Computed values

According to DFT (r2SCAN), WV8Nb3 (P3m1) has a D(E_F) of 0.61 per eV per atom.
According to r²SCAN+rVV10, BiBa5At5 (C2/m) has a D(E_F) of 0.47 per eV per atom.
According to DFT (r2SCAN), V2MoRu (P4/mmm) has a D(E_F) of 0.37 per eV per atom.
According to DFT (r2SCAN), Zn2Ag4Ba (I4/mmm) has a D(E_F) of 0.30 per eV per atom.
According to DFT (r2SCAN), ZnCo2 (I4/mmm) has a D(E_F) of 0.52 per eV per atom.
At the DFT (r2SCAN) level, Nb4CoRu5 (C2/m) shows a D(E_F) of 0.42 per eV per atom.
According to r²SCAN+U, Sr2NiRuO6 (Fm-3m) has a D(E_F) of 0.42 per eV per atom.
According to DFT (r2SCAN), In2LaSr (P21/m) has a D(E_F) of 0.49 per eV per atom.
At the DFT (r2SCAN) level, Zr2N (P42/mnm) shows a D(E_F) of 0.43 per eV per atom.
According to DFT (r2SCAN), Ga2PdBa8 (C2/m) has a D(E_F) of 0.60 per eV per atom.
At the r²SCAN+rVV10 level, AuLa2Se (Cmcm) shows a D(E_F) of 0.58 per eV per atom.
At the DFT (r2SCAN) level, PdRhMg4 (P4/mmm) shows a D(E_F) of 0.32 per eV per atom.